DFT results

cobalt zinc boride (Co2ZnB) [C2/m, monoclinic]; DFT-PBEsol; bulk modulus 203 GPa
potassium silver arsenide (K3Ag3As2) [R-3m, rhombohedral]; r2SCAN+rVV10; density ρ 4.57 g/cm^3; decomposition energy ΔEd (compound minus competing phases) -31 meV atom⁻¹; energy of cohesion 2.72 eV per atom
cubic perovskite BaO3Ti; DFT-HSE06; computed smallest direct band-gap energy Eg,dir 3.31 eV; vs expt.: band gap 3.41 eV (thermal gap from high-temperature equilibrium conductivity (above 600 C), conductivity minimum vs PO2)
strontium hafnium oxide (Sr2Hf7O16) [R-3, rhombohedral]; r2SCAN+rVV10; elongation of the Wulff shape 1.3; ECS flatness 1; surface area fraction of the dominant form on the equilibrium crystal shape 85 %; weighted surface energy of the Wulff shape 1.26 J/m²; ΔEf (5 nm particle) -3.658 eV per atom; sphericity of the Wulff shape 0.836
thulium tin oxide (Tm2Sn2O7) [Fd-3m, cubic]; DFT-HSE06 (remark: 4f levels left out); computed smallest direct band-gap energy Eg,dir 4.51 eV
Ti-Mn-Sn compound TiMnSn4 [P6222, hexagonal], double counting: fixed, kelvin: 600; r2SCAN+DMFT at 600 K with a fixed double counting; share of the density of states projected onto magnetic ions at the poorer gap edge in dynamical mean-field theory (0 if there is no gap or a wide band sets it) 0.00 %
C8F8HgN8S8Sn7 [Cm, monoclinic]; HSE06+D3; computed E_gap with SO coupling 2.55 eV; density ρ 3.61 g/cm^3; decomposition energy ΔEd (compound minus competing phases) 322 meV atom⁻¹
orthorhombic GdO3Ti; DFT-r2SCAN; computed smallest direct band-gap energy Eg,dir 0.19 eV
calcium hafnium selenide (CaHf4Se8) [R-3m, rhombohedral]; r2SCAN+rVV10; density ρ 6.98 g/cm^3; decomposition energy ΔEd (compound minus competing phases) 8 meV atom⁻¹; energy of cohesion 5.52 eV per atom; N(EF) 0.31 per eV per atom
silver tin antimonide (AgSn2Sb3) [Cc, monoclinic], (11-1) slab; DFT-r2SCAN; surface energy σ 0.43 J/m²
K (110) surface [Im-3m, cubic]; DFT-r2SCAN; workfunction 2.38 eV; vs expt.: work function 2.39 eV (single crystal, (110) face)
Zr3InS [Cmcm]; r2SCAN+rVV10; shear modulus 52 GPa; modulus of elasticity 137 GPa
SrCu2Al3 [P6/mmm], (10-10) surface; RPBE; nitrogen adsorption energy calculated with the RPBE functional -0.56 eV
InIBr [C2]; r2SCAN+rVV10; density ρ 4.48 g/cm^3; decomposition energy ΔEd (compound minus competing phases) 41 meV atom⁻¹; energy of cohesion 2.58 eV per atom
Rh7B3 [P63mc]; revTPSS; volume per atom 11.4 Å³/atom
alpha-GaTe; r2SCAN+rVV10; density ρ 5.38 g/cm^3; decomposition energy ΔEd (compound minus competing phases) -87 meV atom⁻¹; energy of cohesion 3.18 eV per atom; vs expt.: density 5.44 g/cm³ (monoclinic)